r²SCAN+rVV10 run on 4H-SiC(0001) with a monolayer of OH (one on each top Si site), B atom (bonded to 3 F, and to O of the surface) of intact adsorbed BF3, surface coverage 1.02 nm⁻² (remark: an idealized termination) finished: distance from B to its nearest bonded F neighbour = 1.35 Å, length of the longest boron–fluorine bond = 1.38 Å, B(adsorbate)-O(surface) bond distance = 1.63 Å, z − z(top heavy atom of the adsorbate-free surface) = 1.6 Å